{"compound": "TaNi₂Ru", "space_group": "Cmcm", "system": "(0 1 0)-oriented surface", "method": "r²SCAN", "E_vac − E_F [eV]": 5.02}
{"compound": "BaAg₂Sn₂", "space_group": "I4/mmm", "method": "r²SCAN", "mass per unit volume [g/cm^3]": 7.25, "ΔE vs. competing phases [meV/atom]": -13, "energy of cohesion [eV per atom]": 3.29, "DOS at the Fermi level [per eV per atom]": 0.35, "measured": "density = 7.47 g/cm³ (ThCr2Si2 type, X-ray density, X-ray diffraction)"}
{"compound": "MgSiAsP", "space_group": "I2₁2₁2₁", "system": "Ni interstitial defect (Niᵢ)", "method": "the study of a defect (r²SCAN, against HSE06's band edges)", "defect formation energy E_f (E_F at midgap, most favorable chemical potentials) [eV]": 1.46, "energy to form the interstitial from its elemental reservoir at a mid-gap Fermi level [eV]": 0.77}
{"compound": "Ca5Al2Sb6", "space_group": "Pbam", "system": "(110) surface", "method": "r²SCAN", "surface energy [J/m^2]": 0.63}
{"compound": "Y₂O₂Te", "space_group": "I4/mmm", "system": "(0 0 1)-oriented surface", "method": "band alignment in G0W0 (on r²SCAN's bands)", "G₀W₀ ionization energy (IE) of the lowest-energy facet [eV]": 7.05, "E_vac − E_CBM (G_0W_0) [eV]": 4.80}
{"compound": "delafossite LuAgO2", "space_group": "R-3m", "system": "neutral O vacancy", "method": "r²SCAN", "change in net spin moment caused by a single vacancy [μB]": 0.00}
{"compound": "tetragonal Cr₂B", "system": "(1 0 1)-oriented surface, without spin polarization", "method": "r²SCAN", "E_vac − E_F [eV]": 4.25, "measured": "Cr2B (Fddd): work function = 2.46 eV (extrapolated to 0 K from linear high-temperature dependence)"}
{"compound": "ScNi₁₂Sn₃", "space_group": "P4/mmm", "system": "(1 1 4)-oriented surface", "method": "r²SCAN", "E_vac − E_F [eV]": 4.55}
{"compound": "BaCaTi₂O₆", "space_group": "Amm2", "system": "neutral O vacancy (V_{O})", "method": "r²SCAN", "change in net spin moment caused by a single vacancy [μB]": 1.74}
{"compound": "Hf₆Zn₇", "space_group": "R-3m", "method": "r²SCAN", "shear modulus G [GPa]": 69, "E-modulus [GPa]": 174}
{"compound": "kesterite Ag₂ZnSnS₄", "method": "HSE06+D3", "ΔH_f [eV per atom]": -0.48}
{"compound": "Ni₅SbTe₂", "space_group": "I4/mmm", "method": "r²SCAN+rVV10", "shear modulus G [GPa]": 32, "E-modulus [GPa]": 79}
{"compound": "TaV5C3", "space_group": "C2/m", "method": "r²SCAN", "average volume per atom [Å³ per atom]": 11.6}
{"compound": "AgBiI4", "space_group": "Imma", "method": "HSE06 with spin-orbit coupling", "E_g,dir − E_g (HSE06+SOC) [eV]": 0.00, "HSE06 band gap reduction due to spin-orbit coupling [eV]": 0.67}
{"compound": "Ga4GeC4", "space_group": "P63mc", "system": "(10-10) surface", "method": "r²SCAN", "surface energy [J/m^2]": 1.54}
{"compound": "Hf3NbMn8", "space_group": "P3m1", "system": "(11-20) surface", "method": "r²SCAN", "surface energy [J/m^2]": 2.18}
{"compound": "wurtzite ZnO", "space_group": "P63mc", "method": "r²SCAN", "ε_elec from r2SCAN": 4.45, "measured": "electronic permittivity = 3.7 (wurtzite, 298 K)"}
{"compound": "ErNi4In", "space_group": "F-43m", "system": "interstitial S", "method": "r²SCAN", "remark": "4f moments left out", "lattice volume expansion due to a single sulfur interstitial [Å³]": 22.7, "total magnetic moment of the cell with one extra S atom relative to the pristine cell [μB]": 0.00}
{"compound": "BiCu3S4", "space_group": "Pmn21", "system": "(010) surface", "method": "RPBE", "ΔE_H (RPBE) [eV]": -0.32}
{"compound": "Sr₃Ni₄Cu₂P₆", "space_group": "Immm", "method": "r²SCAN", "magnetization M [μ_B/atom]": 0.00}
{"compound": "HfPd4Au4", "space_group": "I4/mmm", "method": "r²SCAN", "shear modulus G [GPa]": 53, "E-modulus [GPa]": 143}
{"compound": "FeSi-type RuSi", "space_group": "P2₁3", "method": "r²SCAN+rVV10", "shear modulus G [GPa]": 117, "E-modulus [GPa]": 300}
{"compound": "Co₅SiB₂", "space_group": "I4/mcm", "system": "(2 1 1)-oriented surface", "method": "r²SCAN", "surface energy [J/m^2]": 2.52}
{"compound": "CrHfTe₄", "space_group": "P2/m", "system": "scheme: MBD-FI, parts: layers", "method": "HSE06 without dispersion (on r²SCAN+rVV10's structures)", "exfoliation energy per unit area from dispersion-uncorrected HSE06 [meV Å⁻²]": -0.5}
{"compound": "Nd₃Pt₂", "space_group": "R-3", "system": "(11-20)-oriented surface", "method": "r²SCAN+rVV10", "surface energy [J/m^2]": 1.14}
{"compound": "chalcopyrite CuGaTe2", "space_group": "I-42d", "system": "neutral Te vacancy", "method": "r²SCAN+rVV10", "change in net spin moment caused by a single vacancy [μB]": 0.00}
{"compound": "WAg₈Ge₇Si₈P₂₄", "space_group": "Cm", "method": "HSE", "calculated energy gap [eV]": 0.00}
{"compound": "orthorhombic perovskite CaTiO₃", "method": "G0W0 from r²SCAN", "offset of the lowest direct bandgap above the fundamental bandgap in one-shot GW before excitonic corrections [eV]": 0.00}
{"compound": "ScCd₃", "space_group": "P6₃/mmc", "system": "(0001)-oriented surface", "method": "r²SCAN", "E_vac − E_F [eV]": 3.96}
{"compound": "Sb₂OS₂", "space_group": "P4/nmm", "method": "r²SCAN+D4", "mass per unit volume [g/cm^3]": 5.39, "ΔE vs. competing phases [meV/atom]": 75, "measured": "Sb2OS2 (kermesite, P-1): density = 4.68 g/cm³"}
{"compound": "K₂BaSnTe₄", "space_group": "I-42m", "method": "HSE", "ΔH_f [eV per atom]": -1.10}
{"compound": "LiSn2VO6", "space_group": "P21/c", "method": "r²SCAN+U", "μ_0M [T]": 0.00, "ferromagnetic stabilization energy relative to the lowest competing magnetic order [meV per magnetic atom]": -1}